| formula | functional | remark | result |
|---|---|---|---|
| P6_3/m Si3N4(0001) with a Fm-3m Au(111) overlayer, coincidence cell 2 | r²SCAN+rVV10 | this method failed a lab check: work of separation | work of separation 1.55 J/m² |
| Pm-3m HoMg(100) with a P6_3/mmc V2AlC(0001) overlayer, coincidence cell 3 | r²SCAN+rVV10 | - | work of separation 3.08 J/m²; shortest distance across 2.74 Å; contact potential 1.88 eV |